DFT results

Formula & System & Functional & Remark & Average ion-clamped dielectric constant ε$_{∞}$ \\
\hline
aluminum and fluorine co-doped monoclinic HfO$_{2}$ (P21/c) with cation-site and anion-site dopant fractions of 3.12% and 1.56% respectively & zero external stress, random alloy modelled by one Hf$_{31}$AlO$_{63}$F SQS & HSE06 hybrid DFT & not checked against measurements & 4.21 \\
t-phase ZrO$_{2}$ (space group P42/nmc) with 6.25 cation% La and 6.25 cation% Ta & epitaxial constraint: polar phase (001), biaxial strain -2%, orientation of lowest energy for this phase, 1 SQS, Zr$_{28}$La$_{2}$Ta$_{2}$O$_{64}$ & r2SCAN meta-GGA & not checked against measurements & 5.06 \\
t-phase ZrO$_{2}$ (P42/nmc) with 6.25% Ba (cation-site basis) and 3.12% compensating O vacancies (O-site basis) & epitaxial constraint: polar phase (001), biaxial strain 0%, orientation of lowest energy for this phase, 1 SQS, Zr$_{30}$Ba$_{2}$O$_{62}$ & DFT (PBEsol) & not checked against measurements; the tetragonal cell is distorted, and is tetragonal only on average & 5.48 \\
tetragonal (P42/nmc) ZrO$_{2}$ doped with Ge on 6.25% of the cation sites, plus uncompensated vacancies on 3.12% of the O sites & zero external stress, random alloy modelled by one Zr$_{30}$Ge$_{2}$O$_{62}$ SQS & HSE06 hybrid DFT & not checked against measurements; the tetragonal cell is distorted, and is tetragonal only on average & 4.79 \\